DFT results

Compound; Case; Theory; Remark; Result
Sb-doped MgZnO2 (Pmc2₁) with 3.12% of the Mg sites replaced by Sb (6.6×10²⁰ cm⁻³); ordered alloy, neutral dopants in a periodic supercell, undoped r2SCAN lattice parameters, without SOC; TASK on r2SCAN geometries; not checked against measurements; "computed mean in-gap impurity-band position ⟨EIB⟩ − E_VBM 0.79 eV; computed E_min − E_VBM for the impurity band in the gap 0.75 eV; computed in-gap impurity band top (VBM = 0) 0.81 eV; occupied fraction of the impurity-derived gap states 100 %; Sb contribution to the impurity band in the band gap 23 %; fraction of the in-gap impurity band localized on the nearest neighbors of Sb 58 %"
BPSG dielectric containing three boron and two phosphorus atoms per 14 silicon atoms (represented by Si28B6P4O75); reaction P-O + HBr → P-Br + H-O of one molecule with one P-O bond, cleavage of one 1.56 Å bond chosen for a low-lying transition state, between an attacked P bonded to 4 O and a leaving O bonded to 1 B and 1 P with a bond angle of 110°; r2SCAN+rVV10; "this method missed its lab check on reaction energies; the glass is a bond-switching model; other bonds change too; includes a lasting rearrangement of the glass"; "free energy change of the reaction at 25 °C with every gaseous species at 1 bar 1.12 eV; free energy change of the reaction at 400 °C with every gaseous species at 1 bar 1.70 eV; free energy change of the reaction at 900 °C with every gaseous species at 1 bar 2.43 eV"